Calculated properties

With RPBE//r2SCAN+rVV10, we obtain for the GaN (0001) face bearing H$_{2}$O on one in four first-layer Ga atoms and OH on all the others, once Br has displaced 1.0 OH/nm² (1.05 nm² cell) (remark: the polar slab has an unscreened field; the starting surface has a lower form) a change in the vacuum level from the unmodified surface, with potentials aligned deep in the slab of 0.11 eV.
Calculations on a Ga atom (neighbours O at 1.88, 1.95, 1.99 and 1.99 Å; H at 1.68 Å; nearest metal Ga at 2.80 Å; 1.68 Å from the defect) at an O vacancy holding one H (charge -1; as H on metal; the missing O was bonded to 1 In, 1 Ga and 2 Zn; nearest metals Ga at 1.9 Å, In at 2.2 Å, Zn at 2.2 Å, Zn at 2.7 Å and Zn at 3.6 Å) in amorphous InGaZnO4 (cooled at 270 K/ps) with r²SCAN (remark: not checked against measurements; a learned potential made the glass; it may ionize in a larger cell; metals trap two of the electrons, and in HSE06 such forms are almost never as stable as charge +1; without the cell's charged background, about 0.2 eV higher per unit of positive charge; with the core hole its sign may differ) yield a ΔE$_{B}$(Ga 1s, initial state) with respect to the pristine-film Ga average of 0.07 eV and a Ga 1s BE shift (initial state only, same atom, defective minus pristine) of 0.19 eV.